DFT results

titanium carbide (TiC) (P63/mmc) by GGA-PBE -> DOS near EF (about ±0.2 eV) 0.125 states/eV per atom
NbLi4O4 (I4/m) by MS2 -> DOS near EF (about ±0.2 eV) 0.030 states/eV per atom
Ti2YLaSe6 (Fm-3m) by revPBE -> DOS near EF (about ±0.2 eV) 0.597 states/eV per atom
iron platinum (FePt) (R-3m) by revPBE -> DOS near EF (about ±0.2 eV) 0.738 states/eV per atom, mean carrier speed at the Fermi energy 4.581 10⁵ m/s, spin polarization P close to the Fermi level -49.42 %, maximum spin magnetic moment on a single atom 2.907 μB; vs observed: FePt (CuAuI type, P4/mmm): ordered moment = 2.8 μB (for Fe, 300 K, atomically ordered)
AuLa (Cmcm), [100]–[001] shear strain: +2.25% by GGA-PBE -> DOS near EF (about ±0.2 eV) 0.758 states/eV per atom, mean carrier speed at the Fermi energy 4.274 10⁵ m/s
Cd2SSe (P4/mmm) by GGA-PBEsol (remark: doubtful) -> DOS near EF (about ±0.2 eV) 0.117 states/eV per atom
cubic vanadium nitride by GGA-PBE -> DOS near EF (about ±0.2 eV) 0.851 states/eV per atom, mean carrier speed at the Fermi energy 4.220 10⁵ m/s
CuInO2 (R3m), +1.5% uniaxial strain along [11-20] by GGA-PBEsol -> DOS near EF (about ±0.2 eV) 0.211 states/eV per atom, mean carrier speed at the Fermi energy 1.457 10⁵ m/s
Nb2TaHfN4 (P3m1) by AM05 -> DOS near EF (about ±0.2 eV) 0.183 states/eV per atom
NbSrO3 (Imma) by GGA-PBEsol -> DOS near EF (about ±0.2 eV) 0.262 states/eV per atom, relative energy vs. the Pm-3m polymorph -6.44 meV per atom
CaCd (Pm-3m), on the lattice of SrCd by RPBE -> DOS near EF (about ±0.2 eV) 0.840 states/eV per atom, mean carrier speed at the Fermi energy 6.215 10⁵ m/s
TiTaAl4 (Amm2) by r²SCAN -> DOS near EF (about ±0.2 eV) 0.519 states/eV per atom
ZnSnTe2 (R-3m), at a pressure of 3 GPa by GGA-PBE -> DOS near EF (about ±0.2 eV) 0.321 states/eV per atom, mean carrier speed at the Fermi energy 8.413 10⁵ m/s
rocksalt chromium nitride by AM05 (remark: not the ground state; doubtful: the average over energy may be far from the value at the Fermi level itself, and can even change the other way) -> DOS near EF (about ±0.2 eV) 1.307 states/eV per atom
CdGeN2 (P3m1), +1% biaxial strain in the (0001) plane by rSCAN -> DOS near EF (about ±0.2 eV) 0.121 states/eV per atom
NiAs-type PtSb by GGA-PBE -> DOS near EF (about ±0.2 eV) 0.485 states/eV per atom, mean carrier speed at the Fermi energy 7.584 10⁵ m/s, orientationally averaged unscreened plasma frequency 6.434 eV, ħω_p,ab 6.511 eV, unscreened plasma frequency along c 6.276 eV, mean ρ0 × λ over crystal directions 10.40 10⁻¹⁶ Ω m²